DFT results

formula & case & theory & remark & result \\
\hline
thermal ALD of Mo on Mo(110) from Mo(PhEt)2, then chd & doses: 10 Pa for 2 s then 100 Pa for 10 s, with 5 s purges, PhEt: ethylbenzene, chd: 1,3-cyclohexadiene & a mean-field microkinetic model on RPBE//rev-vdW-DF2 (worse than guessing on published processes) & this model missed its lab check; the model has no sink for the precursor's carbon, so any that stays limits growth; no growth of Mo, with solid Mo2C favoured; that may be false, as this functional puts deposition too far uphill & net number of Mo atoms deposited per unit area per cycle at 100 °C 0.00 atoms/nm²; net number of Mo atoms deposited per unit area per cycle at 200 °C 0.00 atoms/nm²; net number of Mo atoms deposited per unit area per cycle at 300 °C 0.00 atoms/nm²; net number of Mo atoms deposited per unit area per cycle at 400 °C 0.00 atoms/nm² \\
thermal AB-cycle ALD of MoSi$_2$ (A = MoF$_5$, B = SiH$_3$Cl) on Si-terminated tetragonal MoSi$_2$(112) & doses: 10 Pa for 2 s then 100 Pa for 10 s, with 5 s purges & a mean-field microkinetic model on RPBE//rev-vdW-DF2 (worse than guessing on published processes) & this model missed its lab check; growth from the precursor alone may be false; saturation is unsure, as dense layers rebuild the surface; no growth of MoSi2; that may be false, as this functional puts deposition too far uphill & net number of Mo atoms deposited per unit area per cycle at 100 °C 0.00 atoms/nm²; net number of Si atoms deposited per unit area per cycle at 100 °C 0.00 atoms/nm²; net number of Mo atoms deposited per unit area per cycle at 400 °C -0.14 atoms/nm²; net number of Si atoms deposited per unit area per cycle at 400 °C -0.29 atoms/nm² \\
thermal ALD of Mo3Si on Si-terminated Mo3Si(110) from MoCl4, then Si2H6 & doses: 10 Pa for 2 s then 100 Pa for 10 s, with 5 s purges & a mean-field microkinetic model on optB88-vdW//rev-vdW-DF2 (worse than guessing on published processes) & this model missed its lab check; some by-products' volatility is assumed; self-limited growth, off the film's composition; the amount may depend on the film's assumed reach & net number of Mo atoms deposited per unit area per cycle at 200 °C 16 atoms/nm²; net number of Si atoms deposited per unit area per cycle at 200 °C 32 atoms/nm²; net number of Mo atoms deposited per unit area per cycle at 300 °C 22 atoms/nm²; net number of Si atoms deposited per unit area per cycle at 300 °C 43 atoms/nm²; net number of Mo atoms deposited per unit area per cycle at 400 °C 21 atoms/nm²; net number of Si atoms deposited per unit area per cycle at 400 °C 42 atoms/nm² \\